{"formula": "tetragonal calcium titanium platinum silicide Ca2TiPt3Si4", "sg": "P-4m2, no. 115", "case": "neutral missing platinum atom (V_{Pt}) (4-fold site), pure-element reservoirs, 30-atom supercell", "xc": "PBEsol", "formation enthalpy [eV]": 3.77}
{"formula": "Y2Ni4SnGe3", "sg": "P-4m2", "case": "neutral Ge interstitial, 30-atom cell, from the pure elements", "xc": "PBEsol", "formation enthalpy [eV]": 2.03}
{"formula": "Co4Ni3Ag", "sg": "P2/m", "case": "neutral Ag vacancy, 32-atom cell, from the pure elements", "xc": "r2SCAN", "formation enthalpy [eV]": -0.07}
{"formula": "hexagonal Nb4C2SiSn", "sg": "P-6m2, no. 187", "case": "neutral antisite silicon on the carbon sublattice (Si_{C}), pure-element reservoirs, 32-atom supercell", "xc": "r2SCAN", "formation enthalpy [eV]": 2.54}